Calculated properties

Calculations on AlGa2PAs2 (I-4m2, #119) with PBE+D3(BJ) (remark: doubtful: it includes the strain energy of another functional's geometry) yield a formation enthalpy of -0.39 eV per atom.